Calculated properties

r2SCAN+rVV10 predicts that RbYNiS3 (space group P21/m, no. 11) has a m_h* along b of 0.71 m₀ and a hole effective mass at 5° from [101] of 12 m₀.
r2SCAN gives Sc4Rh7Si6 (space group Im-3m, no. 229) a N(E_F) of 0.47 per eV per atom.
r2SCAN+rVV10 gives La4SnSbSe2 (space group P2/m, no. 10) a bulk modulus K of 61 GPa.
HSE06 predicts that double perovskite Sr2CoUO6 has a theoretical band gap of 3.0 eV.
r2SCAN+U gives Fr3Pu2Cl8 (space group P-1) a magnetic moment at the Pu site of 5.09 Bohr magnetons.
r2SCAN gives In4Ga (space group P4/nbm, no. 125) a V_zz at the In nucleus of 2.22 ×10²¹ V/m², a η_Q(In) of 0.14, an In quadrupolar coupling constant C_Q (absolute value) of 41.5 MHz, an In NQR frequency ν_NQR (highest line) of 6.90 MHz, a V_zz at the Ga nucleus of 0.87 ×10²¹ V/m² and a η_Q(Ga) of 0.00.
r2SCAN gives V3Mn2Rh (space group P4/mmm) an interband imaginary permittivity ε″ at 3 eV of 20 and an interband imaginary permittivity ε″ at 5 eV of 11.
r2SCAN gives ZrOsGe (space group P-62m, no. 189) a per-atom electron population of the occupied Zr(4d) states of 3.0, an occupied Zr 4d band centre relative to E_F of -2.85 eV, a per-atom electron population of the occupied Os(5d) states of 7.1, an occupied Os 5d band centre relative to E_F of -2.77 eV, a per-atom electron population of the occupied Ge(4s) states of 1.3 and an occupied Ge 4s band centre relative to E_F of -9.96 eV.
r2SCAN+rVV10 predicts that Ba2CaSe3 (space group Fddd, no. 70) has an E_above_hull of 45 meV per atom, an E_coh of 4.79 eV per atom and a density ρ of 4.70 g/cm3.
r2SCAN gives Eu7H12Br2 (space group P-6, no. 174) an E_above_hull of 1 meV per atom, an E_coh of 3.12 eV per atom and a density ρ of 6.38 g/cm3.
r2SCAN gives ScTi2AlC (space group P4/mmm, no. 123) a Ti quadrupolar coupling constant C_Q (absolute value) of 78.0 MHz, a Ti NQR frequency ν_NQR (highest line) of 16.7 MHz, a V_zz at the Al nucleus of 0.40 ×10²¹ V/m², a η_Q(Al) of 0.00, an Al quadrupolar coupling constant C_Q (absolute value) of 1.41 MHz and an Al NQR frequency ν_NQR (highest line) of 0.424 MHz.
r2SCAN+rVV10 gives Sb-121 Moessbauer spectrometry of Sb3Se2 (space group R-3m, no. 166) an average isomer shift relative to InSb of -4.19 mm/s.
r2SCAN predicts that Sr3CuAg2 (space group Pnma) has a formation energy per atom of -0.2 eV per atom.
r2SCAN predicts that NbW2Mo3 (space group Cmmm, no. 65) has a σ_abs/V for a small spherical nanoparticle in water at λ = 400–700 nm of 10 μm²/μm³ and a σ_abs/V for a small spherical nanoparticle in water at λ = 700–1350 nm of 4.2 μm²/μm³.
r2SCAN predicts that CsLa(CO3)2 (space group C2/c, no. 15) has a hole effective mass at 6° from the normal to the ab plane of 3.2 m₀, a hole effective mass at 6° from the a axis of 15 m₀ and a m_h* along b of 16 m₀.
r2SCAN predicts that CaMgOS (space group Pca21, no. 29) has a V/N of 18 Å³/atom.
r2SCAN+rVV10 gives PdGeTeS2 (space group C2/m, no. 12) an electron band mass of 0.53 m₀.
r2SCAN gives YbAu2In4 (space group P21/m) a width of the hyperbolic frequency range of 0.00 eV and an average interband dielectric loss factor ε″ over the 800–2500 nm band of 44.
r2SCAN predicts that MgNiCuGa (space group F-43m) has a free-carrier plasma energy without interband screening of 7.49 eV, a first (lowest) plasmon energy of 15.16 eV, a plasmonic quality factor −ε_1/ε_2 at 633 nm of 0.19, a total solar absorptance of an opaque surface of 33 %, a visible light transmission (VLT) through a 10 nm film of 42 % and an average interband dielectric loss factor ε″ over the 800–2500 nm band of 7.0.
r2SCAN predicts that LaEu3V4O16 (space group C222) has a d_NN(V–O) of 1.71 Å, a d_NN(Eu–O) of 2.35 Å and a d_NN(La–O) of 2.45 Å.
r2SCAN predicts that YAgS2 (space group Pnma, no. 62) has a stiffness matrix element C44 of 27.2 GPa, a stiffness matrix element C55 of 38.0 GPa and a stiffness matrix element C66 of 31.0 GPa.
r2SCAN+rVV10 predicts that La12Mn3Al4Se28 (space group P1, no. 1) has an E_above_hull of 12 meV per atom, an E_coh of 5.10 eV per atom and a density ρ of 5.64 g/cm3.
r2SCAN predicts that La3Pt5Al6 (space group Pmmn) has a 5d-projected local density of states at the Fermi level per eV per lanthanum atom of 0.68, a 4f-projected local density of states at the Fermi level per eV per lanthanum atom of 0.094, a 5d-projected local density of states at the Fermi level per eV per platinum atom of 0.22 and a 3p-projected local density of states at the Fermi level per eV per aluminum atom of 0.48.
r2SCAN predicts that Ni3Ge2 (space group Pnma, no. 62) has a formation energy per atom of -0.3 eV per atom.